Ir3Rh3Pt2Al8 (Fmm2), Fmm2 order with 71% unlike pairs; r2SCAN+SOC; calculated bandgap: 0.00 eV